Simulation summary

| Crystal | Method | d(Mo–H) of the broken bond in the product [angstrom] | Mayer bond order between the formerly bonded Mo and H atoms in the product | new Mo–Si bond length in the product [angstrom] | Mo–Si Mayer bond order in the product (new bond) | new Si–H bond length in the product [angstrom] | Si–H Mayer bond order in the product (new bond) |
|---|---|---|---|---|---|---|---|
| the gas-phase insertion MoHCp(CO)3 + SiCl2 → Mo(SiHCl2)Cp(CO)3 | ωB97X-D3(BJ) | 3.46 | 0.00 | 2.49 | 0.85 | 1.48 | 0.95 |